Computed values

## isolated neutral B–V atom pair, lowest-energy electronic state found
scalar-relativistic r2SCAN results
excitation energy from the lowest to the next electron configuration found at 0.1 Å: 0.18 eV
excitation energy from the lowest to the next electron configuration found at 0.125 Å: 0.25 eV
excitation energy from the lowest to the next electron configuration found at 0.15 Å: 0.76 eV
excitation energy from the lowest to the next electron configuration found at 0.45 Å: 0.98 eV
excitation energy from the lowest to the next electron configuration found at 0.5 Å: 0.92 eV
excitation energy from the lowest to the next electron configuration found at 0.6 Å: 0.86 eV

## BaTiO3 (perovskite), epitaxial (111) film, -2% in-plane biaxial strain, R3m symmetry, axes apc ≤ bpc ≤ cpc
DFT (PBEsol) results
remark: the same calculation in r2SCAN+rVV10 missed its lab check; the cell is polar, so this may be a frozen ferroelectric's response; r2SCAN+rVV10 missed a lab check of how strain shifts anatase's soft mode
polar soft-mode frequency ωSM along a: 178 cm⁻¹
soft TO mode frequency for E ∥ b: 178 cm⁻¹
c-axis soft-mode frequency: 178 cm⁻¹
soft-mode dielectric strength normalised to the sum over all polar phonons (E ∥ a): 0.16
soft-mode fraction of the ionic dielectric constant along b: 0.16
proportion of the ionic dielectric response along c arising from the soft phonon: 0.65

## [Ga(H2P2O7)(H2O)4]⁺(aq), octahedral, singlet, ligand bound by 2 phosphoryl O, protonated at phosphoryl O ×2; ligand, in any protonation state: pyrophosphate
ωB97M-V/SMD//B3LYP-D4 with no outer waters results
Ga IAO atomic charge: 1.35 e
IAO-derived net charge of bound H2P2O7: -1.26 e
⟨q_IAO⟩ of the H₂O ligands: 0.23 e
IAO charge on the most positive H: 0.454 e

## zinc blende BP, oxygen incorporated on the phosphorus sublattice (O_P), charge 0, 1 unpaired e⁻, defect conc. 1E20/cm³
PBEsol (partly with r2SCAN force constants) + T-matrix and Boltzmann transport results
remark: the same calculation in r2SCAN missed its lab check; leaves out scattering by the defect's spin or reorientation; from a small supercell, whose images affect the defect strongly
decrease in the lattice contribution to the thermal conductivity at 300 K: 52 %
excess thermal resistivity at 300 K: 2.2 m K/kW

## L12 NbRu3 [Pm-3m, no. 221]
DFT (r2SCAN) results
remark: not checked against measurements
electron-phonon coupling parameter: 0.808
electron–phonon transport coupling parameter: 0.778
logarithmic average phonon frequency ω_log: 17.3 meV

## BBB* → B2* + B* on the Al-terminated Al3Ta(110) surface
RPBE//rev-vdW-DF2 results
remark: not checked against measurements
ΔE of reaction with adsorbates at infinite separation: 0.95 eV

## tetragonal Hf0.5Zr0.5O2:Si (P42/nmc, Si at 6.25% of cations), coherent with the (001) plane of the polar phase at +1% biaxial strain, in its own most stable orientation, one SQS supercell (Hf15Zr15Si2O64)
r2SCAN+rVV10 results
remark: not checked against measurements; the tetragonal cell is distorted, and is tetragonal only on average
min(apc, bpc, cpc): 5.016 Å
intermediate axis length of the pseudocubic unit cell: 5.073 Å
length of the longest pseudocubic cell edge: 5.347 Å

## alpha-GeSe, titanium incorporated on the germanium sublattice (Ti_Ge)
r2SCAN+rVV10 results
remark: the spin is unsure
on-site magnetic moment of Ti in the -2 charge state, integrated over the PAW sphere: 1.27 μ_B